* H3O⁺-assisted cleavage of the Si–N bond of Si(NHSiH3)2(OH)-NHSiH3 (a Si3N4 model cluster) by H3PO4 in water, 3 further explicit waters, etchant at 1 mol/L, its parts already together, associative path: r²SCAN-D4/SMD//B3LYP-D4 (remark: this method missed its lab check) ΔG‡ for Si-N bond cleavage via TS3 measured from the separated reactants at 25 °C 3.1 kJ/mol, G(product complex) − G(separated reactants) at 25 °C -41.6 kJ/mol
* indium zinc oxide (amorphous, 1 In per 1 Zn), O atom (bonded to 3 In and 1 Zn; 3.78 Å from the defect) at an O vacancy holding one H (charge +1; as H on metal; the missing O was bonded to 1 In and 3 Zn; nearest metals Zn at 1.9 Å, In at 1.9 Å, Zn at 2.1 Å, Zn at 2.6 Å and Zn at 3.3 Å): HSE06 on r²SCAN geometries (remark: such values missed their lab check; a learned potential made the glass) ¹⁷O quadrupole coupling C_Q (eQV_zz/h) 2.97 MHz
* a-Si3N4 with an areal density of 4.3 per nm² for NH2 and 4.3 per nm² for NH, reaction NH2* + butanal → N=C4H8* + H2O, 1.16 nm² cell: HSE06-D3(BJ)//r²SCAN+rVV10 (remark: r2SCAN+rVV10 missed its lab check on barriers; its edge-sharing tetrahedra may be unusually reactive; one patch of a glass that a learned potential made; the slab has a lower form) reaction barrier from the adsorbed state 1.49 eV, transition-state level, with the zero of energy at the separated reactants 0.75 eV
* hydroxylated α-cristobalite SiO2(101) with 4.9 single silanols per nm², reaction O-Hf(C5H5)(NMe2)2* + HCOOH → O-Hf(C5H5)(NMe2)(O2CH)* + HNMe2 (co-reactant's ligand exchange; following O-H* + HfCp(NMe2)3 → O-Hf(C5H5)(NMe2)2* + HNMe2; the grafted Hf is bonded to one O of the surface), 1.63 nm² cell: rev-vdW-DF2//r²SCAN+rVV10 (remark: r2SCAN+rVV10 missed its lab check on barriers) energy barrier measured from the adsorbed state 0.08 eV, ΔE‡ measured from the infinitely separated reactants -0.29 eV, reverse reaction barrier relative to the adsorbed product state 0.95 eV, overall activation energy, largest rise from any state to a later one, with desorption included 0.49 eV